Simulation summary

According to r2SCAN+rVV10, Ni2AsS2 (P63/mmc) has a nickel 3d occupation number per atom of 8.7, an occupied Ni 3d band center relative to the Fermi level of -2.53 eV, an arsenic 4s occupation number per atom of 1.7, an occupied As 4s band center relative to the Fermi level of -11.78 eV, an arsenic 4p occupation number per atom of 3.5 and an occupied As 4p band center relative to the Fermi level of -4.61 eV. According to DFT (r2SCAN), LaNb2Os2 (I4/mmm) has a lanthanum 5d occupation number per atom of 2.1, an occupied La 5d band center relative to the Fermi level of -2.25 eV, a lanthanum 4f occupation number per atom of 0.2, an occupied La 4f band center relative to the Fermi level of -1.92 eV, a niobium 4d occupation number per atom of 4.2 and an occupied Nb 4d band center relative to the Fermi level of -2.42 eV. According to DFT (r2SCAN), Sc2NiPtGa4 (Amm2) has a gallium 4s occupation number per atom of 1.1, an occupied Ga 4s band center relative to the Fermi level of -6.95 eV, a gallium 4p occupation number per atom of 2.4 and an occupied Ga 4p band center relative to the Fermi level of -3.37 eV. According to DFT (r2SCAN), Na3NpV2S6 (C2/m) has a neptunium 6d occupation number per atom of 2.4, a neptunium 5f occupation number per atom of 4.0, a centroid of the occupied Np 5f PDOS (E_VBM = 0) of -0.97 eV, a vanadium 3d occupation number per atom of 3.6, a centroid of the occupied V 3d PDOS (E_VBM = 0) of -1.57 eV and a sulfur 3p occupation number per atom of 4.8. According to r2SCAN+rVV10, C12H32Br2CuO10 (P-1) has a copper 3d occupation number per atom of 9.3, a centroid of the occupied Cu 3d PDOS (E_VBM = 0) of -2.30 eV, a hydrogen 1s occupation number per atom of 0.6, a centroid of the occupied H 1s PDOS (E_VBM = 0) of -5.83 eV, a carbon 2p occupation number per atom of 2.7 and a centroid of the occupied C 2p PDOS (E_VBM = 0) of -5.77 eV. At the DFT (r2SCAN) level, Tl2AgRhF6 (Fm-3m) shows a thallium 6s occupation number per atom of 1.9, a centroid of the occupied Tl 6s PDOS (E_VBM = 0) of -3.45 eV, a thallium 6p occupation number per atom of 0.4, a centroid of the occupied Tl 6p PDOS (E_VBM = 0) of -4.49 eV, a silver 4d occupation number per atom of 9.9 and a centroid of the occupied Ag 4d PDOS (E_VBM = 0) of -1.37 eV. According to DFT (r2SCAN), Ba3Mg4Ag4 (Immm) has a barium 5p occupation number per atom of 6.0, an occupied Ba 5p band center relative to the Fermi level of -14.21 eV, a silver 4d occupation number per atom of 9.9 and an occupied Ag 4d band center relative to the Fermi level of -5.11 eV. According to DFT (r2SCAN), NaMo3S3 (P63/m) has a molybdenum 4d occupation number per atom of 5.1, an occupied Mo 4d band center relative to the Fermi level of -3.43 eV, a sulfur 3p occupation number per atom of 4.6 and an occupied S 3p band center relative to the Fermi level of -4.51 eV. At the r2SCAN+rVV10 level, TlHgAlCl4 (C2/m) shows a thallium 6s occupation number per atom of 2.0, a centroid of the occupied Tl 6s PDOS (E_VBM = 0) of -3.72 eV, a thallium 6p occupation number per atom of 0.7, a mercury 5d occupation number per atom of 10, a centroid of the occupied Hg 5d PDOS (E_VBM = 0) of -4.40 eV and an aluminum 3p occupation number per atom of 1.5. At the DFT (r2SCAN) level, Ca2ZnGa7 (P-4m2) shows a zinc 3d occupation number per atom of 10, an occupied Zn 3d band center relative to the Fermi level of -7.74 eV, a gallium 4s occupation number per atom of 1.1, an occupied Ga 4s band center relative to the Fermi level of -6.96 eV, a gallium 4p occupation number per atom of 2.5 and an occupied Ga 4p band center relative to the Fermi level of -3.58 eV. According to DFT (r2SCAN), Ti2TaNbC4 (P2/m) has a titanium 3d occupation number per atom of 2.7, an occupied Ti 3d band center relative to the Fermi level of -3.70 eV, a tantalum 5d occupation number per atom of 3.7, a niobium 4d occupation number per atom of 3.9, a carbon 2p occupation number per atom of 3.3 and an occupied C 2p band center relative to the Fermi level of -4.07 eV. At the DFT (r2SCAN) level, Ti4PtZn3 (Pmma) shows a titanium 3d occupation number per atom of 3.1, an occupied Ti 3d band center relative to the Fermi level of -1.66 eV, a platinum 5d occupation number per atom of 8.9, an occupied Pt 5d band center relative to the Fermi level of -4.07 eV, a zinc 3d occupation number per atom of 9.9 and an occupied Zn 3d band center relative to the Fermi level of -7.37 eV.